Calculated properties

formula & space group & system & functional & remark & result \\
\hline
tetragonal ordered MoGe0.75Si1.25 & No. 99 & neutral silicon vacancy defect (site 2 of 5), 48 atoms per supercell & HSEsol & - & density of states within about 0.4 eV of the Fermi level 0.218 states/eV per atom \\
orthorhombic ordered K0.5Li0.5CuBr2 & No. 23 & - & PBEsol+D3(BJ) & - & hole mass (harmonic mean over directions) 1.245 m_e \\
tetragonal Nb7 V1 & No. 139 & neutral vanadium vacancy defect, V-rich case, periodic cell with 32 atoms & vdW-DF2 & doubtful: it includes the strain energy of another functional's geometry & formation energy 1.9 eV \\
Sb4As2Te3Se & Cm & - & rev-vdW-DF2 & - & volume 29 Å³ per atom \\
orthorhombic Fe1 Si1 Ta1 & No. 62 & tantalum-site tungsten, site fraction 1/8 & DFT (r2SCAN) & - & density of states within about 0.4 eV of the Fermi level 0.628 states/eV per atom \\
cubic Cu4 In1 Tb1 & No. 216 & copper-site palladium, site fraction 1/16 & DFT-PBEsol & - & density of states within about 0.4 eV of the Fermi level 1.271 states/eV per atom; spin polarisation near the Fermi level -73.90 %; net spin moment of the cell 24.45 μB; largest spin moment on one atom 5.911 μB \\
tetragonal Pd6 Si1 Zn1 & No. 139 & (100) face, 10.1 Å thick & DFT-PBEsol & - & theoretical band gap 0.0 eV \\
Ru1 S1 & - & neutral ruthenium vacancy defect in a sheet, 36 atoms per supercell & DFT (r2SCAN) & doubtful & work function 4.8 eV \\